First-principles data

Compound  Symmetry  System  Theory  Remark  Surface energy γ [J/m^2]
SrMgAgSn2  I-4m2, no. 119  (100) surface, 11.5 Å thick film  hybrid DFT (HSE06)  doubtful: it includes the strain energy of another functional's geometry  0.8
Cs2ThCl6  Fm-3m, no. 225  (111) surface, 6.2 Å thick film  hybrid DFT (HSE06)  -  0.0
ScZr4In  Cmmm  (010) surface, 7.1 Å film  DFT (LDA)  doubtful: it includes the strain energy of another functional's geometry  2.2
YZrP2  R-3m  (10-10) surface, 7.7 Å film  DFT (PBEsol)  -  2.1
K3NbSe2Te2  Fmm2, no. 42  (110) surface, 12.1 Å thick film  DFT (r2SCAN)  -  0.2
BeZn4S5  I-4m2, no. 119  (100) surface, 5.6 Å thick film  DFT (r2SCAN)  doubtful: it includes the strain energy of another functional's geometry  0.6
K2CaBr4  C2/m, no. 12  (100) surface, 6.1 Å thick film  DFT (r2SCAN)  -  0.2
WRhPt  Imm2  (100) surface, 4.1 Å film  r2SCAN+SOC  doubtful: it includes the strain energy of another functional's geometry  2.8
ZrAuZn2  Fm-3m, no. 225  (110) surface, 6.7 Å thick film  DFT (r2SCAN)  -  1.3
ordered Ba0.5Ca0.5Au  Fm-3m, no. 225  (110) surface, 5.3 Å thick film  DFT (r2SCAN)  -  0.4
uranium antimonide  Fm-3m, no. 225  (001) surface, 9.1 Å thick film  DFT (PBEsol)  -  0.9
V5CoPt4  P4/mmm, no. 123  (110) surface, 5.6 Å thick film  DFT (PBEsol)  -  2.9
CaYPd4Al2  P-6m2, no. 187  (11-20) surface, 4.3 Å thick film  DFT (r2SCAN)  -  1.3
Ca2AuGa  P4/mmm, no. 123  (110) surface, 7.6 Å thick film  HISS+SOC  doubtful: it includes the strain energy of another functional's geometry  0.7
HfCoAs  Pnma, no. 62  (010) surface, 9.4 Å thick film  hybrid DFT (HSE06)  doubtful: it includes the strain energy of another functional's geometry  2.3
HfZrAg  I4mm, no. 107  (100) surface, 4.8 Å thick film  MACE-MPA-0 (machine-learned potential)  -  1.6